We ran DD-r²SCAN on Al on Si's site next to Al on Si's site in HfSiO4 (space group I41/amd) (in its lowest form at each charge) (remark: the pair may not be bound; not checked against measurements) and found that its transition level (2-/0) above Ev is 1.83 eV, its ∂(ε(0/-2) − E_VBM)/∂P is 7 meV/GPa and its pressure coefficient of the energy separation from the (0/-2) level up to the CBM is 17 meV/GPa.
We ran G0W0 from r²SCAN + r²SCAN relaxation energies on Br on the P site in zinc-blende boron phosphide (remark: not converged with the cell's size; not checked against measurements) and found that its double donor level (+/2+) above Ev is 1.00 eV and its donor level (0/+) above Ev is 1.68 eV.